DFT results

Compound; Space group; Case; Theory; Remark; Result; observed
HfSTm; Pnma, orthorhombic; -; r2SCAN; "4f moments left out; the magnetic order is undecided"; "largest atomic moment 0.06 μB; magnetisation 0.05 T; size of the spin polarisation at Fermi level 44 %; lead of parallel spins over the best other order 2 meV per magnetic atom"; -
LuNbO6Pb2; R3, rhombohedral; -; HSE06; -; calculated band gap 4.0 eV; -
antifluorite Na2Po; -; -; HSE06; -; calculated least direct gap 1.99 eV; -
FeO3Rh; R-3, rhombohedral; -; r2SCAN+U; -; "largest atomic moment 3.88 μB; magnetisation 0.00 T; lead of parallel spins over the best other order -23 meV per magnetic atom"; -
GeSSe; Pmm2, orthorhombic; gap: HSE06, wavelength: 589, thickness: 500; an independent-particle absorption spectrum (r2SCAN+rVV10, shifted to HSE06's gap); -; "calculated height of the onset of absorption above the band gap 0.92 eV; spread of the onset of absorption between polarisations 0.90 eV; absorption coefficient at 589 nm 1.45 per μm; limiting solar efficiency of a film 500 nm thick 12.3 %"; -
BeC2GeV4; P-6m2, hexagonal; -; r2SCAN; -; bulk modulus 180 GPa; -
LuFe3B2; P6/mmm; -; r2SCAN; -; formation energy -0.3 eV per atom; -
Sr2ZnOsO6; I4/m; -; r2SCAN; -; calculated band gap 0.0 eV; -
B3CoHf3; Cmcm, orthorhombic; -; r2SCAN; -; "density 12.09 g/cm³; energy above competing phases 151 meV/atom; cohesive energy 6.71 eV/atom; states at Fermi level 0.46 per eV per atom"; -
FHNaO3P; Cc, monoclinic; -; r2SCAN; -; electronic permittivity by r2SCAN 2.05; -
AlRbS2; C2/c, monoclinic; -; HSEsol; -; calculated band gap 4.3 eV; -
BeCu2O3; P-4m2, tetragonal; -; r2SCAN; -; net magnetic moment 0.0 μB per atom; -
Mn2NiSi6; Cmmm, orthorhombic; no spin; r2SCAN; -; "density 4.94 g/cm³; cohesive energy 4.56 eV/atom; states at Fermi level 0.331 per eV per atom"; -
Al3Gd2Zn; P63/mmc, hexagonal; -; PBE; -; "density 6.27 g/cm³; energy above competing phases 30 meV/atom; cohesive energy 3.59 eV/atom; states at Fermi level 0.57 per eV per atom"; -
CsO8P3; P1, triclinic; -; r2SCAN; -; electronic permittivity by r2SCAN 2.25; -
Br3Cs2ITl2; R-3m, rhombohedral; -; r2SCAN+rVV10; -; "density 5.06 g/cm³; cohesive energy 2.93 eV/atom"; -
BaBr3Li; Pm-3m, cubic; -; r2SCAN+rVV10; -; formation energy -2.1 eV per atom; -
Sr2LuO2(BO3); Pm; -; HSE06; -; "calculated least direct gap 5.10 eV; density 5.63 g/cm³; energy above competing phases 125 meV/atom"; -
Ca5Mn3O24Tc8; R3, rhombohedral; -; r2SCAN; -; energy above competing phases 48 meV/atom; -
MgSi4B2; Cmcm; -; PBE; -; volume 14 Å³ per atom; -
NiO6Pt3; Cmmm, orthorhombic; -; r2SCAN+U; -; "largest atomic moment 1.73 μB; magnetisation 0.00 T; lead of parallel spins over the best other order -4 meV per magnetic atom"; -
C14 TiCr2; P63/mmc; -; r2SCAN; -; formation energy 0.1 eV per atom; -
LiMnO2; C2/c, monoclinic; -; HSE06; -; calculated band gap 3.0 eV; -
BBa2InS5; Pmc21, orthorhombic; -; r2SCAN; -; "density 3.94 g/cm³; energy above competing phases 19 meV/atom; cohesive energy 4.57 eV/atom"; -
F4KLa; I41/amd, tetragonal; -; PBE; -; formation energy -3.7 eV per atom; -
Cl8NbSi; Immm, orthorhombic; -; HSE06; -; calculated band gap 2.1 eV; -
Cr3Na3O10Ti2; Cm, monoclinic; -; r2SCAN+U; -; "density 3.82 g/cm³; energy above competing phases 7 meV/atom"; -
Cl6NiRb2; Fm-3m, cubic; -; r2SCAN+rVV10; -; net magnetic moment 0.0 μB per atom; -
P2SnZn; R3m, rhombohedral; -; HSE06; -; calculated least direct gap 0.51 eV; P2SnZn (chalcopyrite, I-42d): band gap 1.45 eV
ClCsFe2O3; R3m, rhombohedral; -; PBE; -; volume 27 Å³ per atom; -
Be3HfNi2; Cmmm, orthorhombic; no spin; r2SCAN; -; formation energy -0.4 eV per atom; -
NbNiAs2; Pnma; no spin; r2SCAN; -; formation energy -0.5 eV per atom; -